Computed values

When a (102)-oriented CoPt2 surface (I4/mmm) is calculated with r²SCAN, the E_vac − EF is 5.1 eV. When a (10-14)-oriented LiScTe2 surface (R-3m) (slab: large) is calculated with the study of adsorption in HSE06 (starting from r2SCAN+rVV10's structures), the energy of adsorption of CO from the Heyd–Scuseria–Ernzerhof (HSE06) functional is -0.58 eV. When Nb3Fe3Al2 (C2/c) is calculated with r²SCAN, the bulk modulus is 158 GPa. When CsAg2VSe2S2 (P2) is calculated with r²SCAN, the average volume per atom is 32 Å^3/atom. When Y2ZrO4F2 (P-3m1) is calculated with HSE06, the theoretical smallest direct gap is 6.04 eV. When Hf2Rh2In (P4/mbm) is calculated with r²SCAN, the shear elastic modulus is 56 GPa and the elastic modulus is 149 GPa. We ran r2SCAN+rVV10 on SbAs3S4F6 (Pbcm) and found that its net spin moment is 0.0 μB/atom. When LiP3 (Pmn21) is calculated with r2SCAN+rVV10, the average volume per atom is 19 Å^3/atom. We ran r²SCAN on a (131)-oriented HfTa3Si2 surface (Cmmm) and found that its surface formation energy is 2.6 J m⁻². We ran r²SCAN on V15OsB16 (P-4m2) and found that its density ρ is 6.50 g/cc, its energy above the convex hull of competing phases is 17 meV per atom, its crystal binding energy relative to isolated atoms is 6.40 eV per atom and its Fermi-level density of states is 0.44 per eV per atom. We ran HSE06 on CaCdSe2 (R-3m) and found that its theoretical smallest direct gap is 2.72 eV and its theoretical Eg^SOC is 2.46 eV. We ran r²SCAN on a (001)-oriented Ta2Bi surface (P4/nmm) and found that its E_vac − EF is 4.0 eV. When Li3LaAs2 (Pmn21) is calculated with r²SCAN, the formation energy is -1.1 eV per atom. We ran r2SCAN+rVV10 on CaGaF5 (C2/c) and found that its density ρ is 3.52 g/cc and its crystal binding energy relative to isolated atoms is 4.89 eV per atom. We ran HSE06 on LiAlW2N4 (Pnnm) and found that its theoretical energy band gap is 1.3 eV. When RbSbOF4 (P21/m) is calculated with r2SCAN+rVV10, the shear elastic modulus is 22 GPa and the elastic modulus is 54 GPa.